crystal; space group; system; theory; result
rhombohedral RbCs4AuP2; R-3m; -; LDA; volume per atom 33.5 Å³ per atom
trigonal InGa2AsSb2; P3m1; -4.5% biaxial (10-10) strain at constant perpendicular cell length; rSCAN; mean density of states in a window of roughly ±0.2 eV centred on E_F 0.038 states/eV per atom